First-principles data

In-Ga-O in the amorphous phase (In:Ga at. ratio 3:1), O atom (bonded to 4 In; 2.91 Å from the defect) at interstitial H (charge -1; as a hydroxyl; nearest metals In at 2.6 Å, In at 2.6 Å, In at 2.6 Å, In at 2.8 Å and In at 3.1 Å) / LAK on r²SCAN geometries (remark: such values missed their lab check; a learned potential made the glass; it may ionize in a larger cell; metals trap two of the electrons, and in HSE06 such forms are almost never as stable as charge +1; includes a lasting rearrangement of the glass) / nuclear quadrupole coupling constant C_Q of ¹⁷O 2.35 MHz
surface step RhHF5* + H* → RhF5* + H2* on the (111) face of rhodium / harmonic transition-state theory on rev-vdW-DF2 (remark: this method missed its lab check on barriers; only an estimate, as no saddle converged) / log10 of the site-normalized forward rate constant in s⁻¹ at unit coverages, 200 °C 7.1 / log10 of the site-normalized forward rate constant in s⁻¹ at unit coverages, 300 °C 8.2 / log10 of the site-normalized forward rate constant in s⁻¹ at unit coverages, 400 °C 8.9 / log10 of the reverse rate constant in s⁻¹ at 300 °C, per site at unit coverages 4.3
gas-phase reaction Y(MeCp)3 + HF → Y(MeCp)2F + MeCpH / transition-state theory on ωB97M-V (remark: not checked against measurements; the reactants first form a complex; the barrier from the reactants' complex may be much higher) / decadic logarithm of the rate per molecule (s⁻¹) at T = 200 °C with 100 Pa of the co-reactant 6.8 / decadic logarithm of the rate per molecule (s⁻¹) at T = 300 °C with 100 Pa of the co-reactant 6.2 / decadic logarithm of the rate per molecule (s⁻¹) at T = 400 °C with 100 Pa of the co-reactant 5.8
silicon, Rh_Si defect, 1×10²⁰ cm⁻³ of defects in the +1 charge state, neglecting phonon-carrier scattering / HSE06 (partly with r²SCAN force constants) + T-matrix and Boltzmann transport (remark: the same calculation in r2SCAN missed its lab check on dopants that give free carriers; from a small supercell, whose images affect the defect strongly) / average mass-only phonon-defect scattering rate at 1 THz 0.21 ns⁻¹ / average mass-only phonon-defect scattering rate at 1.5 THz 1.4 ns⁻¹ / average mass-only phonon-defect scattering rate at 2 THz 6.9 ns⁻¹ / average mass-only phonon-defect scattering rate at 3 THz 210 ns⁻¹ / average mass-only phonon-defect scattering rate at 4 THz 92 ns⁻¹ / average mass-only phonon-defect scattering rate at 6 THz 55 ns⁻¹
ZrO2 (polar orthorhombic, Pca2_1) co-doped with Y on 6.25% and Sc on 6.25% of cation sites, with charge-compensating vacancies on 3.12% of the O sublattice, all stresses relaxed to zero, one SQS model Zr28Y2Sc2O62, homogeneous (not domain-wall) switching with polar and spacer layers swapped / r2SCAN (remark: the same calculation in r2SCAN+rVV10 missed its lab check; a more distorted form of the stress-free polar phase is lower; real films switch at far lower fields) / ideal coercive field from the steepest point of the switching energy profile, forward 5.0 MV/cm / intrinsic switching field from the maximum slope of the energy path, backward 2.5 MV/cm
a-SiO2 with a surface OH coverage of 4.1 per nm², reaction [C2H3O2]* + TiCl4 → Cl* + [C2H3O2]TiCl3 at a full inhibitor layer of acetic acid (bound by AcOH + OH* → C2H3O2* + H2O; 3.4 per nm²), less one molecule per cell,, surface cell area 1.45 nm² / r²SCAN+rVV10 (remark: not checked against measurements; one patch of a glass that a learned potential made; the slab has a lower form) / reaction energy to the adsorbed products, relative to the separated reactants -0.64 eV / reaction energy between isolated reactants and isolated products 0.26 eV
cubic diamond (carbon), Si_i defect / r²SCAN with HSE06 band edges (remark: a lower state may be missing; not converged with the cell's size; such peaks were too low in GaN) / emission peak energy for radiative hole capture in charge state -1 2.61 eV
YMgZn (space group P-62m), cell and coordinates from the r²SCAN meta-GGA / PBEsol + Boltzmann transport with a constant relaxation time (remark: the same calculation in r2SCAN missed its lab check on Hall coefficients for a constant mean free path; so anisotropic that a polycrystal's value can lie far from the mean) / low-field Hall coefficient R0 for H ∥ a at T = 295 K 1.61 ×10⁻¹⁰ m³/C / normal Hall coefficient at 295 K in a weak magnetic field parallel to c (negative for n-type conduction) 20.7 ×10⁻¹⁰ m³/C / ordinary RH at 295 K (low-field limit, directional average, negative if electron-like) 7.98 ×10⁻¹⁰ m³/C
the gas-phase dissociation Mo(NtBu)2Me2⁻ → Mo(NtBu)2Me + CH3⁻ / ωB97M-V//ωB97X-D3(BJ) (remark: not checked against measurements) / dissociation energy at 0 K 3.85 eV
polar orthorhombic (Pca21) HfO2 with Gd on 12.5% of the cation sites and Nb on 12.5% of the cation sites, zero external stress, single Hf24Gd4Nb4O64 SQS cell, lowest-lying free (unconstrained) switching path found, 32-f.u. cell / HSE06 on r²SCAN+rVV10 geometries (remark: 4f levels left out) / computed energy band gap (at the transition state) 4.68 eV
vacancy on an O site in a stack of amorphous Al2O3 with TiN(001) electrodes on both sides, interface 1, a-Al2O3 side, 3.8 Å from the electrode's surface plane, site bonded to 3 Al, 8.6×10¹³ /cm² / r2SCAN (remark: one site in one model; includes a wider rearrangement of the stack; not checked against measurements) / E_form (EF = electrode Fermi level, μ referenced to molecular O2) 5.98 eV / E(O in the electrode on an inner N site, that N displaced towards or into the interface) − E(O at this site) 6.68 eV / O scavenging energy, site to pre-existing electrode N vacancy (negative if favorable) 1.38 eV / energy cost of taking O from this site to the nearer interface (negative = energy gain) 0.78 eV
gas-phase dissociation MoCpCl(CO)2 → MoCpCl(CO) + CO / B2GP-PLYP-D3(BJ)//ωB97X-D3(BJ) (remark: not checked against measurements; a ground state's spin is unsure) / BDE at 0 K 1.78 eV
InGaZnO4 with an amorphous structure, 13 O atoms (those within 4 Å of the defect) at an O vacancy holding one H (charge -1; as H on metal; the missing O was bonded to 1 In, 2 Ga and 1 Zn; nearest metals Ga at 2.0 Å, Zn at 2.0 Å, Ga at 2.2 Å, In at 2.4 Å and Zn at 3.3 Å) / r2SCAN (remark: not checked against measurements; a learned potential made the glass; it may ionize in a larger cell; metals trap two of the electrons, and in HSE06 such forms are almost never as stable as charge +1; without the cell's charged background, about 0.2 eV higher per unit of positive charge) / mean initial-state ΔEB(O 1s) relative to the same atoms with no defect -0.07 eV
the gas-phase reaction CH3CH2CCH → CH3CHCCH + H / ωB97M(2)//PBE0-D3(BJ) (remark: not checked against measurements) / ΔHr(T = 298 K) 373.3 kJ mol⁻¹
unimolecular gas-phase decomposition of CoF(CO)2 to CoF(CO) + CO / r²SCAN-D4//ωB97X-D3(BJ) (remark: not checked against measurements) / BDE at 0 K 1.18 eV
Ti(NH)F4 adsorbed on N/Ti-terminated TiN(100) / rev-vdW-DF2 (remark: this method missed its lab check) / formation energy relative to Ti(s), HF(g), NH3(g) and H2(g) -8.95 eV
the reaction CH2CH* + O* → CH2C* + OH* on Ir(111) / RPBE//rev-vdW-DF2 / barrier height from the separately adsorbed reactants 1.27 eV
a-Al2O3 (7.2 F/nm²), surface Al atom (bonded to F and 3 O; 1.6 Å below the adsorbate-free surface's top heavy atom) beside intact adsorbed NH3, 0.90 nm⁻² coverage / r²SCAN on r²SCAN+rVV10 geometries (remark: one small patch, and a learned potential made the glass; the surface is metastable, as it has a lower form; a bond of the surface opens) / net Bader charge of the aluminum atom in the ground state 2.50 e / Bader charge of Al with the core hole (hole charge included) 2.96 e
Al2O3 on Al0.25Ga0.75N(0001), mean line of the regular Al atoms inside the amorphous Al2O3 in a stack / r²SCAN ΔSCF on HSE06 geometries (remark: one small model of the interface; the glass has partly ordered; the frozen core made Al's shifts 12% off in test molecules; includes this model's interface dipole) / Al 2p binding energy shift relative to the average inside the Al0.25Ga0.75N layer 1.30 eV
Cl substituting for Al at the Σ5 (310)[001] symmetric tilt grain boundary in θ-CuAl2, substituting on the most compressed Al site, one solute atom per 0.91 nm² / r2SCAN (remark: not checked against measurements; the solute relaxes over 1 Å off that site) / energy change on moving the solute from a substitutional site in bulk CuAl2 to the segregation site 0.52 eV
one N atom replacing one O atom in amorphous In-Ga-Zn oxide (In:Ga:Zn atomic ratio 1:2:1), O site, originally CN = 3 with r(O–Ga) = 1.82, 1.87 Å and r(O–In) = 2.08 Å, EC − EF = 0, w.r.t. ½N2 and ½O2 / HISS (remark: a learned potential made the glass; not checked against measurements, and a related check on crystals missed; one site in one model) / energy of formation for charge state +1 7.10 eV / energy of formation for charge state -1 3.87 eV
clean Ru(0001), one impact of a neutral 15 eV Ar atom, incident perpendicular to a 0 K slab, targeted 0.1 Å from the uppermost Ru atom, undeflected path passing 0.10 Å from a top Ru atom and 1.48 Å from one 2.0 Å below the top, depths positive below and negative above the uppermost host atom / r²SCAN molecular dynamics (remark: one trajectory, not a mean) / projectile depth d(t = 1.3 fs) -4.14 Å / projectile depth d(t = 8.9 fs) -3.49 Å / projectile depth d(t = 16.6 fs) -2.84 Å / projectile depth d(t = 24.3 fs) -2.19 Å / projectile depth d(t = 34.9 fs) -1.53 Å / projectile depth d(t = 54.8 fs) -2.12 Å
gallium(III) arsenide, Co_Ga defect, defect conc. 1E20/cm3, q = -1, 3 unpaired e⁻, excl. free-carrier scattering / r²SCAN + T-matrix and Boltzmann transport (remark: this method missed its lab check on dopants that give free carriers; the defect's scattering is probably a little low; leaves out scattering by the defect's spin or reorientation; the change in the bonds probably reaches beyond the atoms calculated) / lattice thermal conductivity κL at 300 K for a boundary mean free path of 20 nm 6.81 W/m·K / lattice thermal conductivity κL at 300 K for a boundary mean free path of 100 nm 15.1 W/m·K / lattice thermal conductivity κL at 300 K for a boundary mean free path of 1000 nm 27.7 W/m·K
reaction CH3NH2* → CH3NH* + H* on Ru/Si-terminated CsCl-type RuSi(110) / harmonic transition-state theory on optB88-vdW//rev-vdW-DF2 (remark: the same calculation in rev-vdW-DF2 missed its lab check on barriers) / log10 of the rate constant of the forward reaction in s⁻¹ at 200 °C 2.1 / log10 of the rate constant of the forward reaction in s⁻¹ at 300 °C 4.0 / log10 of the rate constant of the forward reaction in s⁻¹ at 400 °C 5.4 / log10 of the reverse rate constant in s⁻¹ at 300 °C, per site at unit coverages 6.6 / log₁₀ of the surface reaction probability per collision from the gas phase at 300 °C -3.3